r²SCAN molecular dynamics run on BN, recoiling N atom, hexagonal BN structure, bonded to 3 B, 192-atom cell at 0 K, at r2SCAN+rVV10's lattice, kicked along [1 -0.55 -0.45 -0.43], 45° from pointing at a bonded neighbour, on a line that passes 0.6 Å from the N atom 5.0 Å ahead (remark: not checked against measurements) finished: E_d (any lasting lattice damage) = 23.7 eV, threshold displacement energy for Frenkel pair formation (not necessarily involving the struck atom) = 23.7 eV
r²SCAN molecular dynamics run on tungsten disulfide, tungsten recoil atom, 2H polytype, bonded to 6 S, 150-atom cell at 0 K, at r2SCAN+rVV10's lattice, kicked along [-0.32 1 -0.68 -0.47], 16° from pointing at a bonded neighbour, on a line that passes 0.7 Å from the S atom 2.3 Å ahead (remark: not checked against measurements) finished: E_d (any lasting lattice damage) = 18.0 eV, threshold displacement energy for Frenkel pair formation (not necessarily involving the struck atom) = 18.0 eV
r²SCAN molecular dynamics run on aluminum antimonide [F-43m, #216], antimony recoil atom, bonded to 4 Al, 144-atom cell at 0 K, kicked along [-0.2 -1 -0.57], 29° from pointing at a bonded neighbour, on a line that passes 1.3 Å from the Al atom 2.3 Å ahead (remark: not checked against measurements) finished: E_d (any lasting lattice damage) = 16.4 eV, threshold displacement energy for Frenkel pair formation (not necessarily involving the struck atom) = 16.4 eV
r²SCAN molecular dynamics run on disilicon dinitride oxide, silicon recoil atom, sinoite structure, axes c < b < a, bonded to 3 N and 1 O, 200-atom cell at 0 K, kicked about 3° off [-100], 15° from pointing at a bonded neighbour, on a line that passes 0.2 Å from the Si atom 3.1 Å ahead (remark: this method missed its lab check in oxides) finished: E_d (any lasting lattice damage) = 26.0 eV, threshold displacement energy for Frenkel pair formation (not necessarily involving the struck atom) = 26.0 eV